{"formula": "Ga2PAs", "sg": "P-4m2", "case": "+1.5% shear strain between [110] and [001]", "experimental value": "GaP0.5As0.5 (alloy, F-43m): smallest direct gap 2.04 eV (polycrystal, 1e+17 carriers per cm³, 300 K, electroreflectance)", "xc": "PBE0@PBE", "calculated smallest direct gap [eV]": 2.237}
{"formula": "CdZn3SO3", "sg": "Pm", "xc": "GGA-PBEsol", "remark": "without LO-TO splitting", "highest zone-center phonon [cm⁻¹]": 531}
{"formula": "PbMnSe2", "sg": "I41/amd", "xc": "GGA-PBEsol", "remark": "doubtful: the gap is so narrow that the bands may be inverted", "hole mass (harmonic mean over directions) [m_e]": 0.262}
{"formula": "PtAu2CoSi4", "sg": "Pm", "xc": "LDA", "volume [Å³ per atom]": 15}
{"formula": "Hf2Zr2N3", "sg": "R3m", "xc": "PET-OMAD-S (machine-learned potential)", "remark": "without LO-TO splitting", "highest zone-center phonon [cm⁻¹]": 589}
{"formula": "ordered SnS0.5Se0.5", "sg": "R-3m", "case": "ε_biax = -2% in the (10-10) plane", "xc": "GGA-PBE", "strain normal to the (10-10) plane [%]": 1.884}
{"formula": "MgSnSSe", "sg": "R3m", "case": "in the unit cell of MgPbSSe", "xc": "HSE", "calculated band gap [eV]": 1.0}
{"formula": "Co2PdGe", "sg": "Fm-3m", "xc": "SevenNet-l3i5 (machine-learned potential)", "lowest optical phonon at the zone centre (negative if imaginary) [cm⁻¹]": 175.4}
{"formula": "Ta2Si4CGe5", "sg": "P3m1", "xc": "GGA-PBE", "volume [Å³ per atom]": 17}
{"formula": "SrSnO2", "sg": "P4mm", "xc": "GGA-PBE", "hole mass (harmonic mean over directions) [m_e]": 0.632}
{"formula": "GaB5N5P", "sg": "P3m1", "xc": "GFN1-xTB (tight binding)", "volume [Å³ per atom]": 8}
{"formula": "hexagonal close-packed Ru", "case": "under an applied pressure of 2 GPa", "xc": "vdW-DF-cx", "density of states within about 0.2 eV of the Fermi level [states/eV per atom]": 0.766, "mean Fermi velocity [10⁵ m/s]": 7.042}
{"formula": "HfSe2", "case": "2D slab", "xc": "HSE", "ionization energy [eV]": 5.9}
{"formula": "Zn2SnGeO6", "sg": "R3", "case": "ε_biax = +0.75% in the (0001) plane", "xc": "r²SCAN", "volume [Å³ per atom]": 11}
{"formula": "Nb2RuIrO8", "sg": "Cmmm", "xc": "SevenNet-0 (machine-learned potential)", "volume [Å³ per atom]": 12}
{"formula": "CdZrO3", "sg": "Pm-3m", "case": "on the lattice of CaZrO3", "xc": "GGA-PBEsol", "remark": "without LO-TO splitting", "highest zone-center phonon [cm⁻¹]": 609}